Simulation summary

[rev-vdW-DF2] reaction Ni(CH2CHCH2)2* → Ni(CH2CHCH2)* + CH2CHCH2* on Ni-terminated δ-Ni2Si(100) (axes b < a < c) precovered with 4.8 I per nm², A = 1.05 nm² (remark: the layer rearranges into a higher form than its reference, and a lower one may exist): breaking Ni-C bond distance at the TS = 2.49 Å, imaginary frequency of the transition state (magnitude, rigid slab) = 73 cm⁻¹, net Bader charge of the adsorbate at the transition state = -0.30 e, zero-point energy correction to the forward activation energy = -0.05 eV
[RPBE//r2SCAN+rVV10] Si(111), with one Cl on each top Si atom, etch step (*Si)2SiCl2 + Cl(g) → (*Si)SiCl3 + *Si• (Cl• breaking the Si-Si back bond; once the site has reacted with 1 Cl2), 1.15 nm² cell (remark: not checked against measurements; an adsorbed atom starts beneath the surface; includes the strain of a crowded layer; without the halogen atom's spin-orbit coupling): adsorption energy of the unreacted molecule (negative = exothermic) = -0.22 eV